First-principles data

Crystal  Case  Functional  Remark  Result
low-density amorphous InGaZnO4 (5.53 g/cm³)  In atom (bonded to 5 O; to 6 O without the defect; 2.43 Å from the defect) at an O vacancy holding two H (charge 0; as two H on metals; the missing O was bonded to 3 In and 1 Ga; nearest metals Ga at 1.9 Å, In at 2.3 Å, In at 2.4 Å, In at 2.8 Å and In at 3.6 Å)  HSE06 on r²SCAN geometries  such values missed their lab check, which had only other elements; a learned potential made the glass; includes a lasting rearrangement of the glass  quadrupole coupling C_Q of ¹¹⁵In -278 MHz
amorphous InGaZnO_x (In/Ga/Zn molar ratio 4/2/3)  In atom (bonded to 5 O; 3.49 Å from the defect) at interstitial H (charge -1; as a hydroxyl; nearest metals Zn at 2.5 Å, In at 2.5 Å, In at 2.5 Å, In at 2.7 Å and Zn at 2.9 Å)  LAK on r²SCAN geometries  such values missed their lab check, which had only other elements; a learned potential made the glass; it may ionize in a larger cell; metals trap two of the electrons, and in HSE06 such forms are almost never as stable as charge +1  quadrupole coupling C_Q of ¹¹⁵In -237 MHz
amorphous In-Ga-Zn oxide (In:Ga:Zn = 1:2:1)  In atom (bonded to 5 O; 3.10 Å from the defect) at an O vacancy holding two H (charge 0; as two H on metals; the missing O was bonded to 1 In, 2 Ga and 1 Zn; nearest metals Ga at 1.8 Å, Ga at 2.1 Å, In at 2.1 Å, Zn at 2.6 Å and Zn at 3.6 Å)  LAK on r²SCAN geometries  such values missed their lab check, which had only other elements; a learned potential made the glass  quadrupole coupling C_Q of ¹¹⁵In 247 MHz
amorphous In2O3  In atom (bonded to 6 O at 2.06 to 2.45 Å), defect-free, quenched sample 2  DFT-r2SCAN  such values missed their lab check, which had only other elements; a learned potential made the glass  quadrupole coupling C_Q of ¹¹⁵In -271 MHz; field-gradient asymmetry η 0.55
amorphous InGaZnO_x (In/Ga/Zn molar ratio 2/1/1)  In atom (bonded to 6 O at 2.06 to 2.53 Å), quenched structure 6, no defects  r²SCAN with semicore states  such values missed their lab check, which had only other elements; a learned potential made the glass  quadrupole coupling C_Q of ¹¹⁵In -295 MHz
amorphous In-Ga-Zn oxide (In:Ga:Zn = 3:1:2)  In atom (bonded to 5 O; 3.95 Å from the defect) at an O vacancy (charge +2; the missing O was bonded to 3 In and 1 Zn; nearest metals Zn at 1.9 Å, In at 2.3 Å, In at 2.4 Å, In at 2.6 Å and In at 3.4 Å)  DFT-r2SCAN  such values missed their lab check, which had only other elements; a learned potential made the glass; includes a lasting rearrangement of the glass  quadrupole coupling C_Q of ¹¹⁵In -199 MHz; field-gradient asymmetry η 0.34
amorphous InGaZnO_x (In/Ga/Zn molar ratio 3/1/1)  In atom (bonded to 5 O; 3.17 Å from the defect) at an O vacancy (charge +2; the missing O was bonded to 3 In; nearest metals In at 2.1 Å, In at 2.2 Å, In at 2.3 Å, In at 3.2 Å and In at 3.3 Å)  LAK on r²SCAN geometries  such values missed their lab check, which had only other elements; a learned potential made the glass  quadrupole coupling C_Q of ¹¹⁵In 195 MHz
amorphous InGaZnO_x (In/Ga/Zn molar ratio 1/1/2)  In atom (bonded to 6 O; 3.31 Å from the defect) at interstitial H (charge +1; as a hydroxyl; nearest metals Zn at 2.5 Å, Zn at 2.6 Å, Zn at 2.6 Å, Zn at 2.9 Å and Zn at 3.0 Å)  DFT-r2SCAN  such values missed their lab check, which had only other elements; a learned potential made the glass; includes a lasting rearrangement of the glass  quadrupole coupling C_Q of ¹¹⁵In -242 MHz; field-gradient asymmetry η 0.86
amorphous indium-zinc oxide (1:3 In:Zn)  In atom (bonded to 5 O at 2.06 to 2.16 Å), quenched structure 4, no defects  LAK on r²SCAN geometries  such values missed their lab check, which had only other elements; a learned potential made the glass  quadrupole coupling C_Q of ¹¹⁵In 249 MHz
amorphous indium-zinc oxide (2:1 In:Zn)  In atom (bonded to 5 O at 2.01 to 2.31 Å), quenched structure 1, no defects  DFT-r2SCAN  such values missed their lab check, which had only other elements; a learned potential made the glass  quadrupole coupling C_Q of ¹¹⁵In -253 MHz; field-gradient asymmetry η 0.35
amorphous indium-gallium oxide (3:1 In:Ga)  In atom (bonded to 6 O; 3.60 Å from the defect) at an O vacancy holding two H (charge 0; as two H on metals; the missing O was bonded to 3 In; nearest metals In at 1.9 Å, In at 2.1 Å, In at 2.1 Å, In at 3.7 Å and In at 3.7 Å)  HSE06 on r²SCAN geometries  such values missed their lab check, which had only other elements; a learned potential made the glass  quadrupole coupling C_Q of ¹¹⁵In 166 MHz
amorphous InGaZnO_x (In/Ga/Zn molar ratio 4/1/1)  In atom (bonded to 5 O; to 4 O without the defect; 3.71 Å from the defect) at an O vacancy holding two H (charge 0; as two H on metals; the missing O was bonded to 4 In; nearest metals In at 2.2 Å, In at 2.2 Å, In at 2.2 Å, In at 2.3 Å and In at 3.7 Å)  LAK on r²SCAN geometries  such values missed their lab check, which had only other elements; a learned potential made the glass; includes a lasting rearrangement of the glass  quadrupole coupling C_Q of ¹¹⁵In 254 MHz